With r2SCAN+rVV10, we obtain for La3CuSiSe7 (#173) a bulk modulus B_0 of 59 GPa.
With r2SCAN+rVV10, we obtain for La2Se2S (Cmc21) a bulk modulus B_0 of 61 GPa.
Calculations on Rb2RaBr4 (#122) with r2SCAN+rVV10 yield a hole eff. mass (ab plane) of 4.1 mₑ and an effective hole mass along the crystallographic c axis of 5.6 mₑ.
With r2SCAN meta-GGA, we obtain for KSnVO5 (#15) an electron effective mass along [001] of 0.80 mₑ, a b-axis electron effective mass of 1.1 mₑ and an electron effective mass perpendicular to the bc plane of 2.0 mₑ.
Calculations on CH3NH3SnI3 (#6) with HSE06 hybrid DFT yield a calculated band gap of 0.79 eV.
With r2SCAN meta-GGA, we obtain for Rb2CuF4 (#64) a saturation magnetic polarisation J_s of 0.098 T.
With r2SCAN+rVV10 shifted to the HSE06 gap, we obtain for InAtBr2 (#12) a refractive index at 589 nm in a direction 36° from the a axis of 2.21, an index of refraction along b at a wavelength of 589 nm of 2.39 and a 589 nm refractive index for polarization 50° off the c-axis of 2.48.
Calculations on TlMn3O8 (#12) with r2SCAN+U yield a net spin moment with SOC of 6.00 μB per formula unit.